DFT results

bare RuAl(110) surface, Cl atom (bonded to Al, and to Ru of the surface; one of 2 alike) of intact adsorbed AlCl3, coverage = 1.00/nm2; RPBE ΔSCF on r2SCAN+rVV10 geometries (remark: its lab check passed, but had no case like this; at best metastable, as a reacted form is lower); binding energy Eb of the chlorine 2p3/2 level with respect to the Fermi energy after calibration to one experimental line 198.89 eV
lone tungsten atom on a free-standing one-layer 1H-WS2 membrane with one vacant S column (two S atoms missing), at the transition state for crossing the sheet; r2SCAN+rVV10; absolute out-of-plane displacement from the sheet mid-plane 0.46 Å; Bader charge on the W atom 0.18 e; Hirshfeld magnetic moment of W 0.00 μB; total magnetic moment 0 μB; nearest-neighbor W-W distance 2.25 Å; minimum W–S separation 2.62 Å
2×1-reconstructed Si(001) with all other surface sites terminated by Cl, reaction SiH3CH3(g) → SiH3* + CH3* (dissociative adsorption) at the two atoms of one dimer (bare Si and bare Si), simulation cell of area 2.36 nm²; transition-state theory on rev-vdW-DF2//r2SCAN+rVV10 (remark: r2SCAN+rVV10 missed its lab check on barriers; a higher saddle may lie on the way); lg(r/s⁻¹) per vacant site for reaction from the gas phase at 400 °C and 1 Torr -2.7; lg(r/s⁻¹) per vacant site for reaction from the gas phase at 600 °C and 1 Torr -1.7; lg(r/s⁻¹) per vacant site for reaction from the gas phase at 800 °C and 1 Torr -1.0; lg(r/s⁻¹) per vacant site for reaction from the gas phase at 1000 °C and 1 Torr -0.5; log10 k for the surface reaction of the adsorbed reactant (k in s⁻¹, 400 °C) 2.8; log10 k for the surface reaction of the adsorbed reactant (k in s⁻¹, 600 °C) 4.9
elementary step CH2CCH* + * → CHCCH* + H* on Mo(321); r2SCAN+rVV10//rev-vdW-DF2 (remark: not checked against measurements); ΔE of reaction with adsorbates at infinite separation -0.52 eV
gaseous Si(nBu)F2, name: butyldifluorosilicon; binary-encounter-Bethe (BEB) theory on Hartree-Fock orbitals with an ωB97M-V threshold (remark: not checked against measurements); peak electron-impact TICS 14.4 Å²; electron energy at the ionization cross section maximum 84 eV
Cs2 In3 (I4/mmm, tetragonal), r2SCAN lattice parameters and atomic positions; DFT-PBEsol (remark: its Fermi surface is small, so slight doping could change this greatly; it has a gap, or nearly one, in some functional, so may be no metal); areal ballistic conductance for transport normal to the (001) plane 0.0170 ×10¹⁵ S/m²; areal ballistic conductance for transport normal to the (100) plane 0.0424 ×10¹⁵ S/m²; areal ballistic conductance for transport normal to the (110) plane 0.0387 ×10¹⁵ S/m²; areal ballistic conductance for transport normal to the (101) plane 0.0395 ×10¹⁵ S/m²; areal ballistic conductance for transport normal to the (111) plane 0.0375 ×10¹⁵ S/m²
zinc-blende AlAs (F-43m), interstitial H, charge -1, C2v symmetry, local vibrational mode: the 2nd highest of 4; DFT (r2SCAN) (remark: the cell may be too small); harmonic wavenumber 1027 cm^-1; harmonic vibrational frequency (64-site supercell, single k-point) 1017 cm^-1; ω_harm (defect H → D) 732 cm^-1
Al1 Rh1 (Pm-3m, cubic), chemical (antisite) disorder, degree of long-range order η = 0.51, 1 for perfect order, 0 for a random alloy, no lattice vibrations, isotropic average; LDA + Kubo-Greenwood on PBEsol geometries (remark: not checked against measurements; the lattice partly rebuilt itself on relaxing; a cell changed shape, which a film might not allow; not fully relaxed); electrical resistivity in the T → 0 limit 164 μΩ cm
amorphous HfO2 surface with 6.7 OH nm⁻², etch step *Hf + *OH + HBr(g) → *Hf-Br + H2O(g) (HBr turning OH into H2O), cell area 1.19 nm²; ωB97M-V//r2SCAN+rVV10 (remark: not checked against measurements; no saddle was found; one patch of a glass that a learned potential made; the barrier from the intact adsorbed state is unknown); overall energy barrier, desorption included (largest energy rise from any state to any later state) 0.57 eV
alpha-NbO2, O-site Br (BrO), site 16f (3 × Nb, mean bond length 2.04 Å); hybrid DFT (HSE06); nearest-neighbour Br–Nb distance, charge state +1 2.48 Å; off-centre displacement of the Br atom at charge +1 0.09 Å; nearest-neighbour Br–Nb distance, charge state 0 2.48 Å; off-centre displacement of the Br atom at charge 0 0.10 Å
fluorite-type NbH2 (Fm-3m), r2SCAN structure; r2SCAN + Boltzmann transport with a constant mean free path (remark: this method missed its lab check); 1/(e·abs(mean RH)) at 295 K 4.59 ×10²² cm⁻³; Hall mobility at 295 K normalized to a 1 nm mean free path 1.67 cm2/V·s
a-Si2N2O with NH2, OH and NH surface densities of 1.7, 3.4 and 3.4 nm⁻², reaction O-H* + HfCl4 → O-HfCl3* + HCl at a full inhibitor layer of (dimethylamino)trimethylsilane (bound by SiMe3(NMe2) + H* → SiC3H9* + C2H7N; 2.5 per nm²), 1.18 nm² supercell, gas pressure 10 Pa; transition-state theory on rev-vdW-DF2//r2SCAN+rVV10 (remark: not checked against measurements; from a constrained structure, not a true saddle; its edge-sharing tetrahedra may be unusually reactive; one patch of a glass that a learned potential made; the slab has a lower form; with estimated vibrations); log10 of the net turnover frequency in s⁻¹ at 150 °C, neglecting competing reactions -24.6; log10 of the net turnover frequency in s⁻¹ at 250 °C, neglecting competing reactions -20.2; log10 of the net turnover frequency in s⁻¹ at 350 °C, neglecting competing reactions -17.2
AlH2(N(CH3)2) adsorbate on the Al/Ni-terminated (110) surface of NiAl; rev-vdW-DF2 (remark: this method missed its lab check); surface binding energy of the adsorbate, Eb (negative if bound) -2.39 eV; ΔE_form (ref. Al(s), CH4(g), NH3(g), H2(g)) -0.02 eV
one Cr atom on free-standing monolayer 1T-PtS2 with two S vacancies, one in each face and as close as they can be; HSE06+rVV10 on r2SCAN+rVV10 geometries (remark: the same calculation in r2SCAN+rVV10 missed its lab check; the empty opening is metastable; a lower state that displaces an atom of the sheet isn't counted); binding strength at the deepest site, measured from the isolated atom (positive if bound) 3.05 eV; energy at the most stable site relative to an adatom on the pristine sheet -1.38 eV
gas-phase dissociative ionization e⁻ + IrCp(CO)(OH2) → IrCp(CO) + H2O⁺ + 2 e⁻; ωB97M-V//ωB97X-D3(BJ) (remark: not checked against measurements; a ground state's spin is unsure); 0 K thermochemical limit for the reaction 13.32 eV
non-crystalline In–Ga–Zn oxide with [In]:[Ga]:[Zn] = 1:3:6, O atom (neighbours Zn at 1.88 Å (which has 4 O), Zn at 1.94 Å (3 O), In at 2.11 Å (5 O), Zn at 2.41 Å (5 O); 3.21 Å from the defect) at an O vacancy (charge 0; the missing O was bonded to 1 Ga and 3 Zn; nearest metals Zn at 1.5 Å, Zn at 1.6 Å, Zn at 1.9 Å, Ga at 2.6 Å and Zn at 3.1 Å); r2SCAN ΔSCF (remark: not checked against measurements; a learned potential made the glass; includes a lasting rearrangement of the glass); O 1s binding energy relative to the average for oxygen in the defect-free film -0.57 eV